Simulation summary

AsCuMgO4 (010) surface (Cmcm)
functional: r2SCAN
specific surface energy: 0.67 J/m2

N3ScTi2 (P4/nmm)
functional: r2SCAN
bulk modulus B0: 260 GPa

Mg11Cd6SnSe6S12 (P1)
functional: HSEsol
formation enthalpy: -1.18 eV per atom

Sr2GeAs2 (Pmc21)
functional: r²SCANh
mass per unit volume: 4.64 g/cm^3
decomposition energy ΔEd (compound minus competing phases): 159 meV/atom

La4O5Te (01-12) surface (P-3m1)
functional: r2SCAN
VBM depth below vacuum: 3.36 eV

double perovskite Ca2GaNbO6
functional: HSE06
theoretical Eg^dir: 5.50 eV
theoretical electronic band gap Eg with SOC included: 5.35 eV

Na3O4Ta (I-43m)
functional: HSE06
theoretical E_gap: 6.36 eV

Hf5ZrS8 (Pm)
functional: r2SCAN
mass per unit volume: 7.75 g/cm^3
decomposition energy ΔEd (compound minus competing phases): 51 meV/atom
cohesive energy of the solid: 6.08 eV per atom
DOS(EF): 0.17 per eV per atom

BaCN2 (C2/m)
functional: r²SCAN+rVV10
average volume per atom: 19.9 Å^3/atom

KMg2NP2Th (P4/nmm)
functional: r²SCAN+rVV10
average volume per atom: 21.1 Å^3/atom

LaPb4Te5 (I4/mmm)
functional: r2SCAN
formation enthalpy: -0.75 eV per atom

As4Na8Ti (Fd-3m)
functional: r2SCAN
magnetization M: 0.00 μB/atom